Simulation summary

CC(C)CHCHCC on the (10-15) surface of ruthenium / rev-vdW-DF2 / d(C_ads–Ru_surf), shortest 1.98 angstrom / longest C-C bond length in the adsorbate 1.48 angstrom / C–H bond length in the adsorbate 1.10 angstrom
C2H4 on the bare RuAl(110) surface, molecular adsorption, coverage 1.00 nm⁻² / rev-vdW-DF2 / length of the shortest adsorbate-to-surface C-Ru bond 2.16 angstrom